Computed values

## wurtzite-structure Al<sub>0.67</sub>Sc<sub>0.33</sub>N with 16.7% of its cation sites occupied by Y, (0001) film, in-plane biaxial strain +2%, a single quasi-random Al<sub>24</sub>Sc<sub>16</sub>Y<sub>8</sub>N<sub>48</sub> configuration
DFT-PBEsol results
remark: the same calculation in r2SCAN+rVV10 missed its lab check
electromechanical coupling coefficient k_t²: 40.3 %

## wurtzite-structure GaN with 66.7% of its cation sites occupied by Sc, 0 GPa, Sc<sub>32</sub>Ga<sub>16</sub>N<sub>48</sub> quasirandom supercell, single configuration
r²SCAN+rVV10 results
remark: not checked against measurements
electromechanical coupling coefficient k_t²: 34.1 %

## O-doped wurtzite AlN with O on 6.25% of anion sites and charge-compensating vacancies on 2.08% of cation sites, Al<sub>47</sub>N<sub>45</sub>O<sub>3</sub> cell, film with (0001) orientation at +3% equibiaxial strain
DFT (r2SCAN) results
remark: the same calculation in r2SCAN+rVV10 missed its lab check
electromechanical coupling coefficient k_t²: 14.7 %

## wurtzite-structure BeO with 33.3% of its cation sites occupied by Zn, 0 GPa, Be<sub>32</sub>Zn<sub>16</sub>O<sub>48</sub> quasirandom supercell, single configuration
r²SCAN+rVV10 results
remark: not checked against measurements
electromechanical coupling coefficient k_t²: 1.6 %

## wurtzite GaN with Mg on 12.5% of the cation sites and Si on 12.5% of the cation sites, stress-free, one quasi-random Ga36Mg6Si6N48 cell
DFT-PBEsol results
remark: not checked against measurements
electromechanical coupling coefficient k_t²: 2.1 %

## germanium-doped wurtzite AlN (18.8% of the cation sites) with 6.25% compensating cation vacancies, 0 GPa, Al<sub>36</sub>Ge<sub>9</sub>N<sub>48</sub> quasirandom supercell, single configuration
r²SCAN+rVV10 results
remark: this method missed its lab check
electromechanical coupling coefficient k_t²: 6.6 %

## wurtzite-structure Ga<sub>0.75</sub>Sc<sub>0.25</sub>N with 2.08% of its cation sites occupied by La, 0 GPa, Ga<sub>35</sub>Sc<sub>12</sub>LaN<sub>48</sub> quasirandom supercell, single configuration
DFT (r2SCAN) results
remark: not checked against measurements
electromechanical coupling coefficient k_t²: 6.8 %

## Mg/Nb co-substituted wurtzite GaN with cation-site fractions of 8.33% Mg and 4.17% Nb, 0 GPa, Ga<sub>42</sub>Mg<sub>4</sub>Nb<sub>2</sub>N<sub>48</sub> quasirandom supercell, single configuration
hybrid DFT (HSE06) results
remark: not checked against measurements
electromechanical coupling coefficient k_t²: 2.3 %

## wurtzite-structure GaN with 8.33% of its cation sites occupied by Gd, (0001) film, in-plane biaxial strain -1%, a single quasi-random Ga<sub>44</sub>Gd<sub>4</sub>N<sub>48</sub> configuration
DFT (r2SCAN) results
remark: not checked against measurements
electromechanical coupling coefficient k_t²: 1.8 %

## wurtzite-structure GaN with 33.3% of its cation sites occupied by In, (0001) film, in-plane biaxial strain -3%, a single quasi-random Ga<sub>32</sub>In<sub>16</sub>N<sub>48</sub> configuration
r²SCAN+rVV10 results
remark: not checked against measurements
electromechanical coupling coefficient k_t²: 0.9 %

## wurtzite-structure Al<sub>0.75</sub>Sc<sub>0.25</sub>N with 16.7% of its cation sites occupied by Ga, 0 GPa, Al<sub>28</sub>Sc<sub>12</sub>Ga<sub>8</sub>N<sub>48</sub> quasirandom supercell, single configuration
DFT-PBEsol results
remark: the same calculation in r2SCAN+rVV10 missed its lab check
electromechanical coupling coefficient k_t²: 13.9 %

## Mg/Ta co-substituted wurtzite AlN with cation-site fractions of 33.3% Mg and 16.7% Ta, 0 GPa, Al<sub>24</sub>Mg<sub>16</sub>Ta<sub>8</sub>N<sub>48</sub> quasirandom supercell, single configuration
DFT-PBEsol results
remark: the same calculation in r2SCAN+rVV10 missed its lab check; functionals disagree widely
electromechanical coupling coefficient k_t²: 44.6 %

## Mg/Ta co-substituted wurtzite AlN with cation-site fractions of 16.7% Mg and 8.33% Ta, (0001) film, in-plane biaxial strain -3%, a single quasi-random Al<sub>36</sub>Mg<sub>8</sub>Ta<sub>4</sub>N<sub>48</sub> configuration
DFT-PBEsol results
remark: the same calculation in r2SCAN+rVV10 missed its lab check
electromechanical coupling coefficient k_t²: 4.4 %

## Ca/Zr co-substituted wurtzite AlN with cation-site fractions of 8.33% Ca and 8.33% Zr, 0 GPa, Al<sub>40</sub>Ca<sub>4</sub>Zr<sub>4</sub>N<sub>48</sub> quasirandom supercell, single configuration
DFT-PBEsol results
remark: the same calculation in r2SCAN+rVV10 missed its lab check
electromechanical coupling coefficient k_t²: 10.7 %

## wurtzite-structure GaN with 29.2% of its cation sites occupied by Sc, 0 GPa, Ga<sub>34</sub>Sc<sub>14</sub>N<sub>48</sub> quasirandom supercell, single configuration
DFT-PBEsol results
remark: not checked against measurements
electromechanical coupling coefficient k_t²: 7.5 %

## Mg/Zr co-substituted wurtzite GaN with cation-site fractions of 25% Mg and 25% Zr, 0 GPa, Ga<sub>24</sub>Mg<sub>12</sub>Zr<sub>12</sub>N<sub>48</sub> quasirandom supercell, single configuration
DFT (r2SCAN) results
remark: not checked against measurements
electromechanical coupling coefficient k_t²: 21.3 %

## wurtzite Al0.75Sc0.25N with Ga on 16.7% of the cation sites, (0001) film at 0% biaxial strain, one quasi-random Al28Sc12Ga8N48 cell
DFT (LDA) results
remark: the same calculation in r2SCAN+rVV10 missed its lab check
electromechanical coupling coefficient k_t²: 15.1 %

## wurtzite-structure GaN with 8.33% of its cation sites occupied by Gd, 0 GPa, Ga<sub>44</sub>Gd<sub>4</sub>N<sub>48</sub> quasirandom supercell, single configuration
r²SCAN+rVV10 results
remark: not checked against measurements
electromechanical coupling coefficient k_t²: 3.1 %

## Ca/Hf co-substituted wurtzite GaN with cation-site fractions of 4.17% Ca and 4.17% Hf, 0 GPa, Ga<sub>44</sub>Ca<sub>2</sub>Hf<sub>2</sub>N<sub>48</sub> quasirandom supercell, single configuration
r²SCAN+rVV10 results
remark: not checked against measurements
electromechanical coupling coefficient k_t²: 2.8 %

## wurtzite AlN with Mg on 12.5% of the cation sites and Ti on 12.5% of the cation sites, stress-free, one quasi-random Al36Mg6Ti6N48 cell
DFT (r2SCAN) results
remark: the same calculation in r2SCAN+rVV10 missed its lab check
electromechanical coupling coefficient k_t²: 11.3 %

## wurtzite-structure Al<sub>0.67</sub>Sc<sub>0.33</sub>N with 8.33% of its cation sites occupied by La, (0001) film, in-plane biaxial strain +2%, a single quasi-random Al<sub>28</sub>Sc<sub>16</sub>La<sub>4</sub>N<sub>48</sub> configuration
r²SCAN+rVV10 results
remark: this method missed its lab check
electromechanical coupling coefficient k_t²: 24.8 %

## wurtzite-structure AlN with 16.7% of its cation sites occupied by In, (0001) film, in-plane biaxial strain +3%, a single quasi-random Al<sub>40</sub>In<sub>8</sub>N<sub>48</sub> configuration
r²SCAN+rVV10 results
remark: this method missed its lab check
electromechanical coupling coefficient k_t²: 12.6 %

## wurtzite AlN with Fe on 4.17% of the cation sites, stress-free, one quasi-random Al46Fe2N48 cell
DFT (r2SCAN) results
remark: the same calculation in r2SCAN+rVV10 missed its lab check
electromechanical coupling coefficient k_t²: 6.0 %

## wurtzite ZnO with Li on 25% of the cation sites and Sc on 25% of the cation sites, stress-free, one quasi-random Zn24Li12Sc12O48 cell
DFT (r2SCAN) results
remark: not checked against measurements
electromechanical coupling coefficient k_t²: 34.7 %